## V16AsSe15 (space group Cm)
r²SCAN results
maximum local magnetic moment: 2.37 Bohr magnetons
net magnetization: 0.00 T
energetic preference for ferromagnetism over the lowest-lying alternative ordering: -205 meV per magnetic atom

## CoYBa2O5 (space group P2_1/c)
HSE results
theoretical Eg^dir: 3.35 eV

## MnCd15O16 (space group Im-3m)
HSE results
remark: the magnetic order is undecided
net magnetization: 0.16 Bohr magnetons per atom

## fresnoite (TiBa2Si2O8)
HSE results
theoretical energy gap: 5.92 eV

## SnMnCu2Te4 (space group I-42m)
r²SCAN results
ΔEf: -0.27 eV/atom

## Zn2Au10Sr (space group Fmmm)
r²SCAN results
crystal density: 14.91 g/cm3
energy relative to competing phases: 19 meV atom⁻¹
E_coh: 3.29 eV/atom
DOS at the Fermi level: 0.27 per eV per atom

## InY6Si2 (space group Immm), (101) surface
r²SCAN results
surface energy: 1.12 J/m²

## Ga3SbTe3 (space group Cm), (511) surface
r2SCAN+rVV10 results
surface energy: 0.53 J/m²

## epsilon1-Cu3Ge, (001) surface
PET-MAD, on structures that it relaxed and DFT didn't results
remark: on (001), with the saddle 0.05 eV below the gas
Ea(H2S(g) dissociative adsorption, MLIP//MLIP): 0.00 eV

## W16Sr7AsO48 (space group P1)
r2SCAN+U results
bulk modulus K: 88 GPa

## ScGaB2O6 (space group R-3)
r²SCAN results
crystal density: 4.15 g/cm3
energy relative to competing phases: -1 meV atom⁻¹
E_coh: 6.41 eV/atom

## BiAl8In3P12 (space group P1)
r²SCAN results
ε∞ (r2SCAN): 9.13

## α-SnSe (space group Pnma)
r2SCAN+rVV10 results
ΔEf: -0.48 eV/atom
experimental value: formation enthalpy = -21.5 kcal/mol (298 K)

## HgMgSi2P4 (space group I-4), C in an interstitial position (C_i)
the study of a defect (r2SCAN, against HSE06's band edges) results
mid-gap defect formation energy in the most favourable chemical-potential limit: 3.99 eV
interstitial formation energy at mid-gap (elemental reference): 3.71 eV

## ZrNiZn4 (space group R3m), (10-11) surface
the study of adsorption in HSE06+D4 (starting from r2SCAN's structures) results
energy of adsorption of hydrogen from D4-corrected HSE06: -0.66 eV
energy of adsorption of sulfur from D4-corrected HSE06: -1.74 eV
E_ads(H) − E_ads(S) (HSE06+D4): 1.08 eV

## In3MoO7 (space group P21)
r2SCAN+U results
shear modulus: 71 GPa
Young's modulus of elasticity: 186 GPa

## B2 CuSc
r²SCAN results
spin polarization of the current (negative for minority spin): 0.00 %
lowest Drude plasma frequency in any crystal direction: 5.60 eV
largest principal plasma frequency: 5.60 eV
electron mean free path–resistivity product λρ_0: 9.3 10⁻¹⁶ Ω m²
ρλ figure of merit along the optimum axis: 9.3 10⁻¹⁶ Ω m²
resistivity scaling figure of merit ρ0 × λ (worst axis): 9.3 10⁻¹⁶ Ω m²

## La3InO6 (space group Cmc21)
r²SCAN results
net magnetization: 0.00 Bohr magnetons per atom

## LiBC4N4 (space group P-43m), (100) surface
r2SCAN+rVV10 results
surface energy: 0.34 J/m²

## Ta2N (space group P-31m), neutral Ta vacancy (V_Ta)
r²SCAN results
E_vac (least electronegative species): 2.59 eV
vacancy-induced Δμ_tot: 0.00 Bohr magnetons

## BiGaS3 (space group Ama2)
r2SCAN+rVV10 results
crystal density: 4.87 g/cm3
energy relative to competing phases: 43 meV atom⁻¹
E_coh: 3.55 eV/atom

## Y2Na2B2TeO10 (space group P2_1/c)
G0W0 with spin-orbit coupling results
theoretical energy gap: 6.20 eV

## Nb2Sr2NaO7 (space group I4/mmm)
r²SCAN results
volume: 13.7 Å^3/atom

## ZnAg2SiS4 (space group Pc)
HSE06 with spin-orbit coupling where it matters, averaged at 300 K, over all directions results
direction-averaged hole mass from HSE06: 1.10 m_e